Calculated properties

When Fe<sub>3</sub>Sn(110) [Fm-3m, #225] (4.2 Å film) is calculated with CHGNet 0.3.0 (machine-learned potential), the surface energy σ is 0.66 J m⁻². We ran revPBE on rock salt SnP(001) (5.6 Å film) (remark: doubtful: it includes the strain energy of another functional's geometry) and found that its surface energy σ is 0.19 J m⁻². We ran r2SCAN+SOC on PbSn<sub>4</sub>(100) [I-4m2, #119] (4.7 Å film) and found that its calculated bandgap energy is 0.00 eV. When a sheet of C [Fmmm] (1 layer) is calculated with DFT (LDA) (remark: doubtful: the reference from which the result counts may be unsound), the cleaving energy is 0.15 J m⁻². We ran DFT-PBEsol on a Sb-for-Sn substitution (SbSn) (site 1 of 2) in MgCdSn<sub>2</sub>O<sub>6</sub> [R3, #146] (1 in 8) and found that its a-axis lattice constant is 5.414 angstrom, its c lattice constant is 14.45 angstrom, its average distance from the impurity site to the 6 nearest atoms is 2.036 angstrom and its atomic volume change ΔΩ/Ω<sub>0</sub> is 0.784 %. We ran PBE0@PBE on a two-dimensional structure of 3R-MoS<sub>2</sub> (2 layers) and found that its calculated bandgap energy is 2.43 eV. When Mg<sub>2</sub>CuAg<sub>3</sub> [R-3m, #166] is calculated with PET-OMat-S (machine-learned potential), the bulk modulus B is 71 GPa. When a (111) slab of LaIn<sub>3</sub> (about 8 Å thick) is calculated with DFT-PBEsol, the work function Φ is 3.55 eV.